First-principles data

According to hybrid DFT (HSE06), a Si vacancy near the interface of SiO2 on 4H-SiC(11-20) (2.3 Å into the 4H-SiC from interface 1, at a site bonded to 4 C) (remark: one site in one model; the defect moves or rebonds away from this site; its rebonding leaves an atom further out short of a bond; a broken-symmetry spin state; this method missed its lab check) has an effective U for charge state +1 of 0.76 eV and an effective U for charge state 0 of 0.59 eV.
At the r2SCAN+rVV10 level, B1-phase Zn0.67Mg0.33O with Ca occupying 8.33% of cation sites (zero stress, one Zn28Mg16Ca4O48 special quasirandom structure (SQS)) shows a volume per cation of 19.64 Å^3.
At the DFT (r2SCAN) level, germanium(II) telluride [R3m, No. 160] (polar rhombohedral structure, in biaxial tension in (0001), equal strains in the plane, free along its normal) (remark: past the first instability in r2SCAN) shows a ΔV/V_0 at 15% biaxial strain of 6.7 % and a ΔV/V_0 at 16% biaxial strain of 6.9 %.
According to DFT (PBEsol), gallium(III) antimonide [F-43m, No. 216] (under [211] uniaxial tensile stress) (remark: not checked against measurements) has an engineering tensile strain at peak stress of 20 %.
At the G0W0@ωB97X-D3(BJ)//ωB97X-D3(BJ) level, gaseous Cu(acac)(thf) (name: (acetylacetonato)(tetrahydrofuran)copper) (remark: not checked against measurements) shows a binding energy of occupied level 19, counted from the highest, with levels of like energy grouped of 15.3 eV, a binding energy of occupied level 20, counted from the highest, with levels of like energy grouped of 15.5 eV, a binding energy of occupied level 21, counted from the highest, with levels of like energy grouped of 15.6 eV, a binding energy of occupied level 22, counted from the highest, with levels of like energy grouped of 15.6 eV, a binding energy of occupied level 23, counted from the highest, with levels of like energy grouped of 16.6 eV and a binding energy of occupied level 24, counted from the highest, with levels of like energy grouped of 17.7 eV.
At the DD-PBE0 on HSE06 geometries level, the Hg_Si defect in α-quartz silicon(IV) oxide [P3_221, No. 154] (charge -1, spin 1/2, about C2 symmetry, nucleus: Hg with 4 O at 1.98 to 2.20 Å, part of the defect and with the most spin) (remark: the isotropic part lacks core polarization) shows an isotropic ¹⁹⁹Hg hyperfine coupling a of -511 MHz and an anisotropic ¹⁹⁹Hg hyperfine constant b (A∥ = a + 2b) of 118 MHz.
According to harmonic transition-state theory on rev-vdW-DF2, the reaction O2* → 2 O* on Rh(111) precovered with 1.3 hfac per nm² (1.57 nm² cell, hfac: hexafluoroacetylacetonate) (remark: this method missed its lab check on clean surfaces' barriers; any barrier to entering the layer is left out) has a log10 of the reactive sticking coefficient at 300 °C, neglecting site blocking by the layer of 0.0.
According to DFT (r2SCAN), an Al-vacancy defect near the interface of pseudomorphically strained Al0.5Ga0.5N on GaN(0001) (in Al0.5Ga0.5N, 4.1 Å from interface 1 (GaN (0001), Ga face, against Al0.5Ga0.5N), 4 N first neighbours) (remark: one site in one model; a metastable level in HSE06; a broken-symmetry spin state; the same calculation in HSE06 missed its lab check) has an E(+1/0) − E_V, with E_V of GaN of 0.03 eV.
At the r2SCAN+rVV10 level, an α-PbO2-type (TiO2)_16 cell with La occupying 1 and P occupying 1 of the Ti positions (energetically preferred among sampled configurations, mechanically free, P1 structure) (remark: not checked against measurements; the α-PbO2-type cell is partly reconstructed; the α-PbO2-type cell's phonons weren't tested) shows a mean distance between lanthanum and its coordinating neighbours of 2.379 Å, an effective CN of La atoms of 6.6, a mean distance between titanium and its coordinating neighbours of 1.932 Å, an effective CN of Ti atoms of 5.2, a mean distance between phosphorus and its coordinating neighbours of 1.552 Å and an effective CN of P atoms of 4.
At the PBEsol on rescaled r2SCAN geometries level, a free-standing (101) nanofilm (thickness 0.78 nm) of ditantalum silicide [I4/mcm, No. 140] (slab of 12 atomic planes cleaved to leave Ta 0.34 Å above the underlying Si plane on each face, conduction along [010] at 300 K) (remark: not checked against measurements) shows a ballistic conductance per unit width G/W of 4.00 G₀/nm, a Sharvin conductance per unit area of 0.398 ×10¹⁵ S/m², a (G_bal/A)/(G_bal/A)_bulk of 1.01 and a ratio of electrical conductivity to that of the bulk for a common constant relaxation time of 0.600.
At the RPBE//r2SCAN+rVV10 level, the hydroxylated, reconstructed SrO-terminated (001) surface of tetragonal SrTiO3, with OH bridging two Sr and lattice OH, after replacing 6.6 OH per nm² by Br (in-plane supercell area: 1.21 nm2) (remark: a rebuilt layer, which a real surface needn't reach) shows a ΔE_vac vs. the unmodified surface (referenced to the potential deep in the slab) of 2.79 eV.
According to HSE06 on r2SCAN+rVV10 geometries, P3̅m1 HfS2 with As at 6.2×10²⁰ cm⁻³ on 2.08% of S sites (layered bulk, periodic dopants (q = 0), undoped r2SCAN+rVV10 cell, w/o SOC) (remark: not checked against measurements; the valence band edge is ill-defined) has a dopant-induced shift ΔE of the lowest-lying sublevel of the minority-spin valence-band edge of -0.145 eV, a spectral weight of the lowest VBM-derived level (minority spin) of 53 %, a doping-induced shift of the second-lowest level of the split valence band edge (minority spin) of 0.066 eV, a minority-spin spectral weight of the second-lowest VBM sublevel of 21 %, a doping-induced shift of the third-lowest level in the VB-edge splitting, minority-spin channel of 1.133 eV and a spectral weight of the third-lowest level into which the valence band edge splits, minority spin of 18 %.
According to r2SCAN+rVV10, a 2-atom Mg cluster on Ag(111) (lowest flat-lying form) has a min. d(Mg–Mg), intracluster of 3.20 Å, a nearest-neighbor distance to a surface Ag atom of 2.70 Å, a cluster net charge from Bader analysis of 1.87 e, a net Hirshfeld spin moment of the cluster of 0.0 Bohr magnetons and an adhesion energy from a single-point free-cluster reference at the supported geometry (positive if bound) of 3.04 eV.
At the DFT (r2SCAN) level, InP (F-43m) with a substitutional aluminum concentration of 1.2×10²¹ cm⁻³ (6.25% of the indium sublattice) (periodic doping, neutral charge state, lattice vectors held at pristine r2SCAN+rVV10 values, SOC off) (remark: the same calculation in HSE06 missed its lab check) shows a computed doping-induced band gap change between the host-like band edges of 0.064 eV.
According to r2SCAN with semicore states, a Ga atom (bonded to 5 O at 1.87 to 2.07 Å) in amorphous In-Ga-Zn-O (In:Ga:Zn = 4:1:1) (pristine, quenched model 6) (remark: such values missed their lab check; a learned potential made the glass) has a ⁷¹Ga quadrupole coupling constant (C_Q) of -19.2 MHz.
According to HSE06 ΔSCF, an O atom (bonded to 3 Al at 1.70 to 1.95 Å; 3.8 Å from the defect's centre; 2.8 Å into the amorphous Al2O3 from the interface) at interstitial H (charge -1; 0.9 Å into the Si from the interface) in a stack of Al2O3 on (001)-oriented Si (remark: atoms' shifts narrowly missed their lab check; one small model of the interface) has a ΔE_B(O 1s) referenced to the average line position inside the a-Al2O3 layer without the defect of -0.45 eV.
At the B3LYP-D4/C-PCM level, the first transition state in the aqueous cleavage of the Si-Si bond of SiH(SiH3)(OH)-SiH3 (a cluster model of silicon) by water (helped by NH3) (3 further explicit waters, etchant at 1 mol/L, associative path; at this point: Si-O forms and H transfer) shows a Si–Si distance to the leaving group of 2.343 Å, an unsigned wavenumber of the imaginary mode of 905 cm^-1, a r(Si–O, forming) of 2.356 Å and a forming bond–leaving group bond angle of 80 degrees.
At the DFT (r2SCAN) level, Ru2Al3 [I4/mmm, No. 139] (Os2Al3 structure, sheared on the (010) plane in the [100] direction, all other stresses zero) (remark: not checked against measurements; approximate; only a few wavevectors were tested) shows a σ_true at first loss of stability (by phonon softening) of 24.3 GPa and an engineering shear strain at which the crystal first becomes unstable of 22.9 %.
According to RPBE at r2SCAN's lattice, the Al_Si–F_O complex in hafnon (hafnium(IV) silicate) (q = 0, point group Cs) has a ⟨d(Al–O)⟩ over 3 O neighbors of the defect Al of 1.700 Å and a length of the defect's F-Al bond of 1.765 Å.
According to hybrid DFT (HSE06), nitrogen on the oxygen site near the interface of a-HfO2 on a-In3GaZn2O8 (depth in a-In3GaZn2O8 = 0.5 Å, relative to interface 1) (remark: one site in one model; a metastable level; the glass itself may hold the carrier; includes a wider rearrangement of the stack; its depth differs with its charge; this method missed its lab check) has a +5/+4 CTL referenced to the VBM of amorphous In3GaZn2O8 of 2.02 eV and a +4/+3 CTL referenced to the VBM of amorphous In3GaZn2O8 of 1.47 eV.
At the rev-vdW-DF2 level, an ordered monolayer of the amine C4H11N (R-NH2 → RNH2*, R = butyl) on bare Al(111) (3.63 molecules per nm², 1 per cell) (remark: not checked against measurements; a thicker slab binds a little more weakly) shows an energy of reaction per attached molecule starting from the unfunctionalised substrate and the gas (negative if downhill) of -0.99 eV and an area-normalized reaction energy with respect to the uncoated substrate and the vapor (negative values favorable) of -3.6 eV/nm².
At the r2SCAN with semicore states level, a Ga atom (bonded to 4 O at 1.84 to 1.94 Å) in amorphous In-Ga-Zn-O (In:Ga:Zn = 3:2:1) (pristine, quenched model 3) (remark: such values missed their lab check; a learned potential made the glass) shows a ⁷¹Ga quadrupole coupling constant (C_Q) of 14.5 MHz.
According to DD-RSH-CAM, the Ir_In defect in ordered In0.5Al0.5P [P-4m2, No. 115] (remark: spin-orbit coupling matters here, and is left out; less sure for a partly filled d or f shell) has a donor level (+1/0) above E_v of 0.79 eV, a donor level (+1/0) below E_c of 1.59 eV, an acceptor level (0/-1) above E_v of 1.40 eV, an acceptor level (0/-1) below E_c of 0.97 eV, a double acceptor level (-1/-2) above E_v of 2.04 eV and a double acceptor level (-1/-2) below E_c of 0.34 eV.
At the DFT (r2SCAN) level, interstitial H in amorphous In-Si-Zn oxide (In:Si:Zn = 3:1:2) (charge -1, as a hydroxyl whose O is bonded to In at 2.16 Å, In at 2.17 Å, In at 2.42 Å, with the next O 1.48 Å from H) (remark: a learned potential made the glass; this method's wavenumbers just missed their lab check) shows a harmonic O-H stretching frequency of 2370 cm^-1, an O-H bond length of 1.034 Å and a Bader charge of H of 0.62 e.
According to r2SCAN on HSE06 geometries, the As_Ge–As_Ge complex in rutile germanium(IV) oxide (charge +1, spin 1/2, about C2v symmetry, nucleus: As with 6 O at 1.81 to 1.87 Å, part of the defect, 2.95 Å from the atom with the most spin) (remark: this charge is never the stable one; the isotropic part lacks core polarization; in a test radical the isotropic part was over 25% off the all-electron value) has a ⁷⁵As isotropic hfcc of 497 MHz and a b(⁷⁵As) (anisotropic hf term, A∥ = a + 2b) of 0.76 MHz.
At the DFT (r2SCAN) level, an O atom (bonded to 2 In and 2 Ga; to 1 In and 3 Ga without the defect; 2.64 Å from the defect) at an O vacancy holding two H (charge 0; as two H on metals; the missing O was bonded to 1 In and 2 Ga; nearest metals Ga at 2.0 Å, Ga at 2.2 Å, In at 2.7 Å, In at 3.4 Å and In at 3.6 Å) in amorphous In-Ga-Zn-O (In:Ga:Zn = 3:1:1) (remark: such values missed their lab check; a learned potential made the glass) shows a ¹⁷O QCC (C_Q) of 2.74 MHz and a η_Q of 0.60.
According to DFT (r2SCAN), interstitial H near the interface of monoclinic ZrO2(001) on amorphous SiO2 (0.7 Å into the amorphous SiO2 from interface 1, bonded to 1 O at charge +1, bonded to 1 Si at charge -1) (remark: one site in one model; shallow levels aren't counted; its depth differs with its charge) has a lowest-formation-energy charge state at the VBM of monoclinic ZrO2 of 1 e and a charge state of lowest formation energy, Fermi level at the CBM of monoclinic ZrO2 of -1 e.
According to DD-PBE0, molecular O2 at an interstitial site in a-In-Ga-O (In:Ga atomic ratio 1:5) (adjacent to a void, where the 0 charge state is a spin-triplet O2 molecule with one O coordinated to In at 2.55 Å and the other to no cation) (remark: a learned potential made the glass; not checked against measurements, and a related check on crystals missed; one site in one model; includes a lasting rearrangement of the glass) has a correlation energy U of 0.38 eV.
According to PBEsol ΔSCF on r2SCAN+rVV10 geometries, a Mo atom (in a molecule with no bond to the surface; bonded to 6 C) of intact adsorbed Mo(CO)6 on amorphous HfO2 with a surface OH density of 6.7 nm⁻² (at a coverage of 0.84/nm²) (remark: not checked against measurements; one small patch, and a learned potential made the glass; less sure for a transition metal in a compound) has a core-level Mo 3d5/2 binding-energy shift relative to Mo bonded to 6 C in gaseous hexacarbonylmolybdenum of -0.93 eV.
According to PBEsol at r2SCAN's lattice, the C_Al–F_O complex in corundum (aluminum(III) oxide) (charge +3, C1 symmetry, local vibrational mode: the highest of 3) (remark: its lab check passed, but had no case like this) has a harmonic frequency ω of 1393 cm^-1.
At the r2SCAN ΔSCF on r2SCAN+rVV10 geometries level, a surface Al atom (bonded to 3 N, and to F of the adsorbate; 0.1 Å above the adsorbate-free surface's top heavy atom; one of 3 alike) beside reacted hexafluorobutadiene (split into 3 × F (on Al) and C4F3 (on Al and N)) on pristine AlN(10-10) (at a coverage of 1.08/nm²) (remark: its lab check passed, but had no case like this; its calibration, in a metal, may not carry over; other products may be lower) shows a BE(Al 2p3/2) relative to E_vac of the surface prior to adsorption (single-line experimental calibration) of 78.07 eV.
According to LAK on r2SCAN geometries, GaAlAs2 (P-4m2) with C on 3.12% of the Al sites (3.4×10²⁰ cm⁻³) (ordered alloy, periodic array of neutral dopants, at the undoped r2SCAN lattice, no spin-orbit coupling) (remark: not checked against measurements) has an energy of the Γ valley above the CBM (undoped) of 0.144 eV, a doping-induced change in the conduction valley offset E_Γ − E_c of 0.088 eV, a height of the conduction valley at 0.94 of the Γ-to-M distance above the conduction band minimum in the pristine host of 0.248 eV and a Δ(E_valley − E_CBM) on doping for the conduction valley at fraction 0.94 from Γ toward M of 0.036 eV.